First-principles data

Calculations on the reaction [C4H9S]* + LaCp3 → C5H5* + [C4H9S]La(C5H5)2 (LaCp3 = tris(cyclopentadienyl)lanthanum) at a full inhibitor layer of butanethiol (bound by BuSH + OH* → C4H9S* + H2O; 3.3 per nm²), less one molecule per cell, on amorphous HfO<sub>2</sub> film surface with an areal OH density of 6.7/nm² (in-plane cell area 1.19 nm², pressure of the gas 10 Pa) with transition-state theory on r2SCAN+rVV10 (remark: not checked against measurements; no saddle was found; one patch of a glass that a learned potential made; the products lie above the transition state; with estimated vibrations) yield a log10 of the net rate per site in s⁻¹, ignoring competing reactions (150 °C) of -20.6, a log10 of the net rate per site in s⁻¹, ignoring competing reactions (250 °C) of -13.7 and a log10 of the net rate per site in s⁻¹, ignoring competing reactions (350 °C) of -10.6. Calculations on the reaction Y(MeCp)3 → C18H20Y* + H* (by C-H scission, on the surface's metal atoms; Y(MeCp)3 = tris(methylcyclopentadienyl)yttrium) at a full inhibitor layer of aniline (bound by aniline → C6H6N* + ½ H2; 4.5 per nm²), less one molecule per cell, on TiN (100), bare (in-plane cell area 1.78 nm², pressure of the gas 10 Pa) with transition-state theory on optB88-vdW//r2SCAN+rVV10 (remark: not checked against measurements; a higher saddle may lie on the way; no saddle was found; the products lie above the transition state; with estimated vibrations) yield a log10 of the reaction probability per collision (250 °C) of -11.5. Calculations on the reaction [C6H5S]* + Hf(NMe2)4 → NMe2* + [C6H5S]Hf(NMe2)3* (Hf(NMe2)4 = tetrakis(dimethylamido)hafnium) at a full inhibitor layer of benzenethiol (bound by PhSH → C6H5S* + ½ H2; 1.9 per nm²) on Ru(0001) (clean surface) (1.57 nm² supercell) with r2SCAN+rVV10 (remark: not checked against measurements) yield a reaction energy (from the separated reactants to the adsorbed products) of -0.14 eV. Calculations on the reaction SiH2(NEt2)2 → C8H21N2Si* + H* (by C-H scission; SiH2(NEt2)2 = bis(diethylamino)silane) at a full inhibitor layer of butanethiol (bound by BuSH → C4H9S* + ½ H2; 6.1 per nm²) on Cu(111) (clean surface) (in-plane cell area 1.48 nm², pressure of the gas 10 Pa) with transition-state theory on r2SCAN+rVV10 (remark: not checked against measurements; a surface atom is drawn up, over an unknown barrier; from a constrained structure, not a true saddle; the final products' energy is unknown; with estimated vibrations) yield a log10 of the net rate per site in s⁻¹, ignoring competing reactions (150 °C) of -38.2, a log10 of the net rate per site in s⁻¹, ignoring competing reactions (250 °C) of -31.4 and a log10 of the net rate per site in s⁻¹, ignoring competing reactions (350 °C) of -26.8. Calculations on HfCl4 adsorbed on (0001) face of beta-Si<sub>3</sub>N<sub>4</sub> with a mixed termination of 6.0 Cl and 6.0 NH per square nanometre (in-plane cell area 1.50 nm², pressure of the gas 10 Pa) with transition-state theory on rev-vdW-DF2//r2SCAN+rVV10 (remark: not checked against measurements) yield a log10 of the equilibrium fractional coverage by the intact molecule, ignoring reactions (250 °C) of -10.3. Calculations on the reaction [C4H9S]* + SiH3(NiPr2) → NiPr2* + [C4H9S]SiH3 (SiH3(NiPr2) = (diisopropylamino)silane) at a full inhibitor layer of butanethiol (bound by BuSH → C4H9S* + ½ H2; 6.1 per nm²), less one molecule per cell, on W(110) (clean surface) (1.48 nm² supercell) with optB88-vdW//r2SCAN+rVV10 (remark: not checked against measurements; from a constrained structure, not a true saddle; the reference layer relaxed to a lower form) yield a transition-state energy (relative to the separated reactants) of 2.64 eV and an activation barrier (from the adsorbed state) of 3.33 eV. With transition-state theory on optB88-vdW//r2SCAN+rVV10, we obtain for the reaction F* + HfCl4 → Cl* + HfFCl3 on amorphous Al<sub>2</sub>O<sub>3</sub> with 7.2 × 10¹⁴ F atoms/cm² (in-plane cell area 1.11 nm², pressure of the gas 10 Pa) (remark: r2SCAN+rVV10 missed its lab check on sticking probabilities; a higher saddle may lie on the way; a lower path may exist; includes a rearrangement of the surface; one patch of a glass that a learned potential made; other bonds change too; the product can fall back, so it assumes a further step that takes 1 s; the saddle may be that of another motion; the slab has a lower form) a log10 of the net rate per site in s⁻¹, ignoring competing reactions (150 °C) of 3.0, a log10 of the net rate per site in s⁻¹, ignoring competing reactions (350 °C) of 3.8 and a log10 of the net rate per site in s⁻¹, ignoring competing reactions (450 °C) of 3.5. With transition-state theory on ωB97M-V//r2SCAN+rVV10, we obtain for the reaction O-H* + Ru(tmm)(CO)3 → O-Ru(CO)3(tmm·H)* (Ru(tmm)(CO)3 = tricarbonyl(trimethylenemethane)ruthenium) at a full inhibitor layer of (dimethylamino)dimethyl(3,3,3-trifluoropropyl)silane (bound by SiMe2(C2H4CF3)(NMe2) + H* → SiC5H10F3* + C2H7N; 2.1 per nm²) on amorphous SiO<sub>2</sub> film surface with an areal OH density of 4.1/nm² (in-plane cell area 1.45 nm², pressure of the gas 10 Pa) (remark: not checked against measurements; from a constrained structure, not a true saddle; one patch of a glass that a learned potential made; the slab has a lower form; with estimated vibrations) a Arrhenius activation energy of the reaction from the adsorbed state (250 °C) of 1.40 eV, a log10 of the rate constant of the reaction from the adsorbed state in s⁻¹ (250 °C) of -1.6, a log10 of the reverse rate constant in s⁻¹ (250 °C) of 4.1 and a log10 of the forward rate per site in s⁻¹, ignoring the reverse reaction (250 °C) of -9.8. Calculations on H2 adsorbed on Si(100)-(2×1), with one H on each dimer atom, carrying the product of Si-H* + Ru(cymene)(chd) → Si-Ru(cymene)(chd·H)* (1.18 nm² supercell) with transition-state theory on ωB97M-V//r2SCAN+rVV10 (remark: not checked against measurements; the precursor's own reaction is doubtful) yield a Arrhenius activation energy of molecular desorption (250 °C) of 0.00 eV, a log10 of the rate constant of molecular desorption in s⁻¹ (150 °C) of 11.9, a log10 of the rate constant of molecular desorption in s⁻¹ (250 °C) of 11.9, a log10 of the rate constant of molecular desorption in s⁻¹ (350 °C) of 11.9 and a log10 of the rate constant of molecular desorption in s⁻¹ (450 °C) of 11.9. Calculations on the reaction O-[C3H9Si]* + MoO2Cl2 → O-MoOCl2(O[C3H9Si])* at a full inhibitor layer of (dimethylamino)trimethylsilane (bound by SiMe3(NMe2) + H* → SiC3H9* + C2H7N; 2.8 per nm²) on OH-terminated wurtzite ZnO(0001) with a bridging hydroxyl density of 5.6 nm⁻² (1.44 nm² supercell) with optB88-vdW//r2SCAN+rVV10 (remark: not checked against measurements; other bonds change too; the polar slab has an unscreened field; the top may be a constrained point on the way into the layer) yield a transition-state energy (relative to the separated reactants) of 0.81 eV. With rev-vdW-DF2//r2SCAN+rVV10, we obtain for MoO2Cl2 adsorbed on a full inhibitor layer of aniline (bound by aniline → aniline*; 1.3 per nm²), less one molecule per cell, on Ir(111) (clean surface) (1.59 nm² supercell) (remark: not checked against measurements; a better pose may have been missed) a molecular adsorption energy (negative if bound) of -2.09 eV. Calculations on the initial uptake of bis(cyclopentadienyl)dimethylhafnium with no inhibitor on uncovered Cu(111) compared with a SiOCH surrogate, methylated amorphous SiO<sub>2</sub> carrying 2.8 Si-bound CH<sub>3</sub> and 1.4 OH per nm² (precursor supplied at 10 Pa) with transition-state theory on r2SCAN+rVV10 (no better than guessing on published processes) (remark: this method missed its lab check on sticking probabilities; first steps on ideal surfaces, not a film's selectivity; one patch of a glass that a learned potential made; the limits are for a further step that takes 1 s or no time; the slab may have a lower form; this approach missed its lab check on selectivity; uptake on Cu(111) may be too high) yield a lower limit of log10 of the uptake rate on Cu(111) over that on SiOCH (150 °C) of -2.8, a lower limit of log10 of the uptake rate on Cu(111) over that on SiOCH (250 °C) of -1.9, a lower limit of log10 of the uptake rate on Cu(111) over that on SiOCH (350 °C) of -1.2, a upper limit of log10 of the uptake rate on Cu(111) over that on SiOCH (150 °C) of 1.1, a upper limit of log10 of the uptake rate on Cu(111) over that on SiOCH (250 °C) of 1.1 and a upper limit of log10 of the uptake rate on Cu(111) over that on SiOCH (350 °C) of 1.1. With r2SCAN+rVV10, we obtain for bis(2,4-dimethylpentadienyl)ruthenium adsorbed on Pt(111) (clean surface) (1.07 nm² supercell) (remark: its electronic state is in doubt; the adsorbed molecule has a nearly broken bond) a shortest distance from the molecule's C to the surface's Pt of 2.08 Å, a shortest distance from the molecule's Ru to the surface's Pt of 2.60 Å, an elongation of the molecule's most stretched Ru-C bond on adsorption of 92 % and a net Bader charge of the adsorbed molecule of 0.37 e. With r2SCAN+rVV10, we obtain for the reaction Ru(PhEt)(Et-chd) → Ru(PhEt)* + Et-chd (Ru(PhEt)(Et-chd) = (1-ethyl-1,4-cyclohexadiene)(ethylbenzene)ruthenium) on amorphous MoO<sub>3</sub> with 4.1 OH/nm² (model of the native oxide on Mo) (1.46 nm² supercell) (remark: this method missed its lab check on barriers; a lower path may exist; from a constrained structure, not a true saddle; its electronic state is in doubt; one patch of a glass that a learned potential made) an activation barrier (from the adsorbed state) of 1.09 eV and a transition-state energy (relative to the separated reactants) of -1.24 eV.